Computed values

B4ScY (Immm, orthorhombic) by r2SCAN (remark: doubtful: it includes the strain energy of another functional's geometry) => formation energy referenced to the P6/mmm phases of ScB2 and YB2 39.16 meV atom⁻¹
Y3ScB8 (P6/mmm) by LDA (remark: doubtful: it includes the strain energy of another functional's geometry) => formation energy referenced to the P6/mmm phases of ScB2 and YB2 21.07 meV atom⁻¹